Calculated properties

rhombohedral yttrium oxyfluoride (space group R-3m, #166), C(i) / DD-RSH-CAM (remark: this charge state isn't settled) / minimum C–O interatomic distance in charge state -1 1.36 Å / minimum C–O interatomic distance in charge state -2 1.45 Å / minimum C–Y interatomic distance in charge state -4 2.18 Å